Within DFT (r2SCAN), MgRhGa2 (Cmcm) is found to have a plasma frequency of 5.08 eV, a rms Fermi velocity of 6.72 ×10⁵ m/s, a resistivity times mean free path of 13.9 ×10⁻¹⁶ Ω m², a lowest plasma frequency of 3.61 eV, a highest plasma frequency of 6.58 eV and a resistivity times mean free path along best axis of 9.47 ×10⁻¹⁶ Ω m².
Within DFT (r2SCAN), Ag9Zn2Al (P4/mmm) is found to have a plasma frequency of 7.79 eV, a rms Fermi velocity of 11.8 ×10⁵ m/s, a resistivity times mean free path of 9.86 ×10⁻¹⁶ Ω m², a lowest plasma frequency of 7.56 eV, a highest plasma frequency of 7.91 eV and a resistivity times mean free path along best axis of 9.46 ×10⁻¹⁶ Ω m².